{"compound": "monoclinic CdCu2S2SiTe2", "space_group": "C2, No. 5", "method": "HSE06 hybrid DFT", "calculated min. direct gap [eV]": 1.62}
{"compound": "tetragonal BeGa2GeN4", "space_group": "I-4, No. 82", "method": "HSE06 hybrid DFT", "calculated min. direct gap [eV]": 3.95}